formula	space group	case	method	remark	result
GeBiSbTe4	-	As_Te (next to 3 Bi and 3 Sb) in a sheet, 25% As-doped	LDA	doubtful	net magnetic moment of the simulation cell (spin only) 0.000 μB; maximum atom-resolved spin moment 0.000 μB
zinc-blende aluminium phosphide	-	V_Al×, periodic cell with 32 atoms	HSE06	doubtful	net magnetic moment of the simulation cell (spin only) 3 μB
trigonal IrPt2Cu3	P3m1, No. 156	Ga_Pt (next to 6 Cu and 6 Pt), 12.5% Ga-doped	PBE	doubtful	net magnetic moment of the simulation cell (spin only) 0.038 μB
trigonal MgCdZn4O6	P3m1, No. 156	N_O (site 6 of 6), 5.56% N-doped	PBEsol	doubtful: the moment doesn't fit the electron count, so bands are partly filled on this k-mesh	net magnetic moment of the simulation cell (spin only) 0.845 μB; maximum atom-resolved spin moment 0.278 μB
MnSe	R-3m	neutral Mn vacancy, 28-atom cell	PBE	doubtful: the moment doesn't fit the electron count, so bands are partly filled on this k-mesh	net magnetic moment of the simulation cell (spin only) 3.843 μB; maximum atom-resolved spin moment 4.035 μB
monoclinic Ga4Al4P5As3	Cm, No. 8	Sn_P (site 2 of 5), site fraction 1/10	PBEsol	doubtful: the moment doesn't fit the electron count, so bands are partly filled on this k-mesh	net magnetic moment of the simulation cell (spin only) 0.555 μB; maximum atom-resolved spin moment 0.064 μB
trigonal lanthanum yttrium oxide (LaYO3)	P-3m1, No. 164	Ba_La, site fraction 1/6	vdW-DF-cx	-	net magnetic moment of the simulation cell (spin only) 1 μB; maximum atom-resolved spin moment 0.154 μB
rhombohedral CaSnF6	R-3, No. 148	Sb_Sn, site fraction 1/4	revPBE	-	net magnetic moment of the simulation cell (spin only) 1 μB; maximum atom-resolved spin moment 0.302 μB